Within DFT-r2SCAN, ordered Hg$_{0.5}$Zn$_{0.5}$S (P-4m2, tetragonal) (remark: signs depend on the cell's orientation) is found to have a piezoelectric strain coefficient (d15) of -21.7 pC/N and a piezoelectric strain coefficient (d31) of -4.2 pC/N.
Within DFT-r2SCAN, Y$_3$GaO$_6$ (Cmc2$_1$, orthorhombic) (remark: signs depend on the cell's orientation) is found to have a piezoelectric strain coefficient (d15) of 5.6 pC/N, a piezoelectric strain coefficient (d24) of 3.2 pC/N, a piezoelectric strain coefficient (d31) of -0.2 pC/N, a piezoelectric strain coefficient (d32) of -1.3 pC/N and a piezoelectric strain coefficient (d33) of 1.1 pC/N.
Ba$_4$SnTe$_5$ (I4, tetragonal) was studied in r2SCAN+rVV10 and r2SCAN (remark: signs depend on the cell's orientation), where its piezoelectric strain coefficient (d14) equals 7.8 pC/N, its piezoelectric strain coefficient (d15) equals -13.9 pC/N, its piezoelectric strain coefficient (d31) equals -0.7 pC/N and its piezoelectric strain coefficient (d33) equals -1.8 pC/N.
Lu$_{15}$ScO$_{24}$ (C2, monoclinic) was studied in DFT-r2SCAN (remark: signs depend on the cell's orientation), where its piezoelectric strain coefficient (d14) equals -0.3 pC/N, its piezoelectric strain coefficient (d16) equals 0.0 pC/N, its piezoelectric strain coefficient (d21) equals 0.0 pC/N, its piezoelectric strain coefficient (d22) equals -0.1 pC/N, its piezoelectric strain coefficient (d23) equals -0.2 pC/N and its piezoelectric strain coefficient (d25) equals 0.0 pC/N.
CaYO$_2$(O$_2$) (Cm, monoclinic) was studied in r2SCAN and HSE06 (remark: signs depend on the cell's orientation), where its piezoelectric strain coefficient (d31) equals 0.4 pC/N, its piezoelectric strain coefficient (d32) equals 0.7 pC/N, its piezoelectric strain coefficient (d33) equals -1.6 pC/N and its piezoelectric strain coefficient (d35) equals -2.1 pC/N.
Within r2SCAN and PBEsol+U, Ag$_2$NiGeS$_4$ (P1, triclinic) (remark: signs depend on the cell's orientation) is found to have a piezoelectric strain coefficient (d11) of 1.0 pC/N, a piezoelectric strain coefficient (d12) of -2.5 pC/N, a piezoelectric strain coefficient (d13) of 2.3 pC/N, a piezoelectric strain coefficient (d14) of 13.9 pC/N, a piezoelectric strain coefficient (d15) of 3.2 pC/N and a piezoelectric strain coefficient (d16) of -6.5 pC/N.
AgAlSiSe$_4$ (I-4, tetragonal) was studied in r2SCAN+rVV10 and r2SCAN (remark: signs depend on the cell's orientation), where its piezoelectric strain coefficient (d14) equals 6.3 pC/N, its piezoelectric strain coefficient (d15) equals -2.3 pC/N, its piezoelectric strain coefficient (d31) equals -1.7 pC/N and its piezoelectric strain coefficient (d36) equals 3.4 pC/N.
CdAlSbTe (R3m, rhombohedral) was studied in r2SCAN+rVV10 and r2SCAN (remark: signs depend on the cell's orientation), where its piezoelectric strain coefficient (d15) equals 1.0 pC/N, its piezoelectric strain coefficient (d22) equals -0.2 pC/N, its piezoelectric strain coefficient (d31) equals -0.3 pC/N and its piezoelectric strain coefficient (d33) equals 1.3 pC/N.
gittinsite (CaZrSi$_2$O$_7$) was studied in DFT-r2SCAN (remark: signs depend on the cell's orientation), where its piezoelectric strain coefficient (d34) equals -10.7 pC/N and its piezoelectric strain coefficient (d36) equals 3.3 pC/N.
Within r2SCAN+rVV10 and r2SCAN, MgSnSb$_2$ (I-42d, tetragonal) (remark: signs depend on the cell's orientation) is found to have a piezoelectric strain coefficient (d14) of 1.7 pC/N and a piezoelectric strain coefficient (d36) of -0.6 pC/N.
Bi$_3$FeO$_7$ (P2$_1$, monoclinic) was studied in r2SCAN+U and PBEsol+U (remark: signs depend on the cell's orientation), where its piezoelectric strain coefficient (d14) equals -0.3 pC/N, its piezoelectric strain coefficient (d16) equals -7.7 pC/N, its piezoelectric strain coefficient (d21) equals 2.6 pC/N, its piezoelectric strain coefficient (d22) equals -8.0 pC/N, its piezoelectric strain coefficient (d23) equals -1.8 pC/N and its piezoelectric strain coefficient (d25) equals 0.3 pC/N.
BaSrTi$_2$N$_4$ (P4mm, tetragonal) was studied in DFT-r2SCAN (remark: signs depend on the cell's orientation), where its piezoelectric strain coefficient (d15) equals -9.1 pC/N, its piezoelectric strain coefficient (d31) equals -2.8 pC/N and its piezoelectric strain coefficient (d33) equals 10.0 pC/N.